Calculated properties

## V_O near the HfO$_2$/Ge(001) interface, 0.4 Å into the amorphous HfO2 from interface 1, the upper (001) face of Ge against HfO2, total charge +1, reaction: H in the O vacancy → the vacancy + H on a nearby anion
hybrid DFT (HSE06) results
remark: one path at one site in one model; may include a change elsewhere in the stack; not checked against measurements
E$_a$,fwd: 0.71 eV
barrier height for the reverse reaction: 2.12 eV
ΔE$_{rxn}$: -1.41 eV

## 4-cation-layer rutile (P42/mnm) TiO$_2$(110) slab in vacuum, 2×1 supercell, 1 NH$_3$ adsorbed on each surface per 38 Å² cell
one-shot HSE06 on r²SCAN+rVV10 orbitals and geometries results
remark: this method missed its lab check; sensitive to the arrangement of H; the k-mesh can miss a band edge
depth of the bulk valence band maximum below the average of the two surface vacuum levels: 6.27 eV